Calculated properties

When trigonal As$_2$KRbZn$_2$ (P-3m1) is calculated with HSE06, the theoretical band gap is 1.0 eV.
We ran M06-SX on tetragonal Cu$_2$MnSe$_4$Si (I-42m) ((001)-plane biaxial strain: +1.6%) and found that its theoretical band gap is 2.0 eV.
We ran HSEsol on cubic O$_3$Re (Pm-3m) (12 GPa) and found that its theoretical band gap is 0.0 eV. Experiment gives O3Re (Pm-3m) at ambient pressure a band gap of 0 eV (metallic, no gap).
We ran MN12-SX on trigonal Be$_2$Bi$_2$KLi (P-3m1) and found that its theoretical band gap is 0.9 eV.
We ran PBEsol on orthorhombic AlAs$_2$B$_4$Sb$_3$ (Imm2) and found that its theoretical band gap is 0.0 eV.
We ran PBEsol on orthorhombic Ge$_3$Pb$_2$ (Imma) and found that its theoretical band gap is 0.0 eV.
We ran r²SCAN+SOC on orthorhombic ordered Sn$_{0.5}$Ge$_{0.5}$ (Imm2) and found that its theoretical band gap is 0.0 eV.
When BeCdGeS4 (I-4) is calculated with HSE06, the theoretical band gap is 3.4 eV.
When Sb3PS2Se4 (Cm) is calculated with HSE06+D3(BJ), the theoretical band gap is 0.9 eV.
We ran HSE06 on TlCdFI2 (P2_1/m) and found that its theoretical band gap is 3.2 eV.
When rhombohedral Ca$_2$GaMg$_3$ (R-3m) is calculated with HSE03, the theoretical band gap is 0.0 eV.
We ran r2SCAN on hexagonal AuPbPr (P6$_3$mc) (remark: doubtful: the cell isn't fully relaxed) and found that its theoretical band gap is 0.0 eV.
We ran HSE12s on trigonal Ge$_2$SbScSe$_5$ (P3m1) and found that its theoretical band gap is 0.0 eV.
When In2GaAlP4 (P3m1) (at 2 GPa) is calculated with optB88-vdW, the theoretical band gap is 0.7 eV. In experiments on Al0.25Ga0.25In0.5P (alloy, F-43m) at ambient pressure, the band gap is 2.25 eV (disordered alloy, at direct-indirect crossover composition).
When tetragonal LuMg$_3$Y$_2$ (P4/mmm) is calculated with r2SCAN, the theoretical band gap is 0.0 eV.
When orthorhombic Ta$_3$TiW$_4$ (Cmmm) is calculated with HISS+SOC, the theoretical band gap is 0.0 eV.